unsupported 6-cation-layer (100) slab cleaved from ferroelectric o-ZrO2 (Pca21), polar axis: c, adsorbed HF: 2 per face, cell area: 26 Å² by HSE06 on r2SCAN+rVV10 geometries (remark: not checked against measurements; the bare film is only metastable) => ΔE per adsorbed HF with respect to the clean film (negative when adsorption is favored) -1.743 eV
entrance-channel complex of the protolysis MoI4(g) + CH3CH(CH3)OH(g) → Mo(CH3CH(CH3)O)I3(g) + HI(g), multiplicity = 3 by PBE0-D3(BJ)//ωB97X-D3(BJ) (remark: not checked against measurements) => relative enthalpy ΔH at 298 K (isolated reactants taken as zero) -62.8 kJ mol⁻¹
W [Im-3m], randomly placed Cl atoms on W sites, 3.0 per 100 lattice sites by r2SCAN on PBEsol geometries => approximate relative contribution of tungsten to the PDOS at E_F 99 %, approximate relative contribution of chlorine to the PDOS at E_F 1 %
alpha-gallium nitride, interstitial ruthenium, charge +1, spin 1/2, about Cs symmetry, nucleus: Ga with 4 N at 1.83 to 2.08 Å and 1 Ru at 2.28 Å, 2.28 Å from the atom with the most spin by PBEsol on HSE06 geometries (remark: this charge is never the stable one) => C_Q(⁶⁹Ga) -69.4 MHz, N↑ − N↓ in the atom's Voronoi cell -0.002 electrons
hexagonal La2O3 with a bare (0001) surface, O atom (in OH; bonded to H, and to 3 La of the surface; donating an H bond to O) of reacted H2O2 (split into 2 × OH (on La)), coverage 0.83 × 10¹⁴ cm⁻² by PBEsol ΔSCF on r2SCAN+rVV10 geometries (remark: its lab check passed, but had no case like this; the substrate's O line converged slowly; other products may be lower; a little less sure, as it converged slowly) => oxygen 1s core-electron binding energy shift (ΔCEBE) from the same level in the substrate 1.80 eV
SrTiO3 (perovskite, 8 f.u. cell, 1 Bi in place of Sr, 1 Sc in place of Ti), one quasi-random cell, stress-free, space group R3, pseudocubic axes a ≤ b ≤ c by DFT (LDA) (remark: not checked against measurements) => unit-cell dimension a 3.880 Å, unit cell parameter b 3.880 Å, lattice parameter c 3.880 Å, V per formula unit 58.41 Å³, average bond angle at anions shared by neighboring octahedra 164.3 °
F⁻ attack with NH4⁺ on the Ge-Ge bond of GeH2(OH)-GeH3 in aqueous solution (germanium cluster model), 3 more waters included explicitly, 1 mol dm⁻³ etchant with its components already associated, proceeds associatively by B3LYP-D4/C-PCM (remark: this method missed its lab check; ωB97M-V's barriers for Ge and SiGe are far above those from measured etch rates) => Gibbs free energy rise ΔG (25 °C, between the two barrier-defining points of ωB97M-V) 130.4 kJ mol⁻¹
OH-terminated α-cristobalite SiO2(101) with 4.9 single Si-OH groups per nm², band of the antisymmetric N-C stretch of CH3 bonded to N (mixed with the rock of CH3 bonded to N; the lower in wavenumber of 2 such; one mode per cell) at the reacting site after the step O-H* + HfCp(NMe2)3 → O-Hf(NMe2)3* + CpH, lateral cell size 1.6 nm² by rev-vdW-DF2 (remark: the product may have lower forms) => mean bond length ⟨r⟩ of the stretching bonds 1.472 Å
the gas-phase dissociative electron attachment e⁻ + YCl3(PMe3) → YCl3⁻ + PMe3 by r2SCAN-D4//ωB97X-D3(BJ) (remark: not checked against measurements) => thermochemical onset at 0 K -0.10 eV
MgO [Fm-3m], vanadium (V, which isn't a vacancy) on Mg's site, net spin 1 μB at charge +2 and 2 μB at charge +1 by HISS (remark: the carrier changes its orbital on the way; such barriers missed their lab check, and real ones can be far lower) => Marcus barrier height for hole trapping at the defect with charge +1 0.07 eV
3C-gallium phosphide, pair made of oxygen on the phosphorus site and a vacancy on the gallium sublattice, charge 0, spin 1, about C3v symmetry, nucleus: P with 4 Ga at 2.36 to 2.39 Å, 3.93 Å from the atom with the most spin, mean of 6 alike by DFT-HSE06 => N↑ − N↓ in the atom's Voronoi cell 0.038 electrons, l = 0 projected spin population in the atom's PAW sphere 0.002 electrons, p-orbital spin population in the atom's PAW sphere 0.024 electrons
amorphous indium zinc oxide with an atomic In:Zn ratio of 5:1, O atom (bonded to 2 In and 2 Zn; 2.96 Å from the defect) at interstitial H (charge -1; as a hydroxyl; nearest metals Zn at 2.3 Å, Zn at 2.6 Å, In at 2.7 Å, In at 2.7 Å and In at 3.0 Å) by LAK on r2SCAN geometries (remark: such values missed their lab check; a learned potential made the glass; it may ionize in a larger cell; metals trap two of the electrons, and in HSE06 such forms are almost never as stable as charge +1; includes a lasting rearrangement of the glass) => oxygen-17 quadrupolar coupling C_Q -1.24 MHz
second transition state in the aqueous cleavage of the Si-Si bond of SiH(OH)2-SiH3 (a cluster model of silicon) by F⁻ with NH4⁺, 3 further explicit waters, etchant at 1 mol/L, its parts already together, associative path; at this point: Si-Si breaks by B3LYP-D4/C-PCM => d(Si–Si) for the bond to the leaving group 3.163 Å, magnitude of the imaginary frequency ν‡ 130 1/cm
rutile TiO2 with 1 In for Ti and 1 V for Ti in 16 formula units, lowest arrangement found, stress-free, space group Cm, the ideal rutile cell's axes a ≤ b by DFT-PBEsol (remark: the same calculation in PBEsol on the r2SCAN+rVV10 structure missed its lab check) => optical dielectric constant along the a axis 7.00, high-frequency dielectric constant along b 7.00, optical dielectric constant along the c axis 8.16
silicon (100) surface in the 2×1 reconstruction with one fluorine atom at each end of every dimer, etch step (*Si)2SiF2 + Cl2(g) → (*Si)SiClF2 + *SiCl (Cl2 breaking the Si-Si back bond; once the site has reacted with 1 F2), periodic slab with a lateral area of 1.18 nm² by rev-vdW-DF2//r2SCAN+rVV10 (remark: not checked against measurements; the molecule's second half may instead land elsewhere or escape) => reaction energy ΔE_r (product relative to isolated reactants) -2.34 eV
monoclinic gallium oxide, beryllium on the gallium site, Ga_tet site, q = +1, direction-averaged, no scattering from free electrons or holes by r2SCAN + T-matrix and Boltzmann transport (remark: this method missed its lab check on dopants that give free carriers; the defect's scattering is probably a little low) => κ_ph (T = 300 K, n_def = 1 × 10¹⁷ cm⁻³) 18.7 W m⁻¹ K⁻¹, phononic thermal conductivity at 300 K with 1 × 10¹⁸ defects per cubic centimeter 18.6 W m⁻¹ K⁻¹, κ_ph (T = 300 K, n_def = 1 × 10¹⁹ cm⁻³) 18.0 W m⁻¹ K⁻¹, lattice thermal conductivity κ_L (300 K, 1e20 defects/cm³) 14.0 W m⁻¹ K⁻¹, κ_L at 300 K with 1 × 10²¹ defects/cm³ 7.04 W m⁻¹ K⁻¹